Computed values

At the r2SCAN meta-GGA level, monoclinic Ba2LiMgAu4Zn4 in C2/m shows a formation energy per atom of -0.55 eV atom⁻¹.
According to HSE06 hybrid DFT, rhombohedral ordered Mg0.75Cd0.25Se in R-3m (keeping the Mg3ZnSe4 lattice) has a computed smallest direct gap of 2.452 eV.
At the r2SCAN meta-GGA level, HfNbTa2C4 in P2/m shows a formation energy per atom of -0.85 eV atom⁻¹.
At the r2SCAN meta-GGA level, Zr2GaC MAX phase shows a mean atomic volume of 17.0 Å3/atom.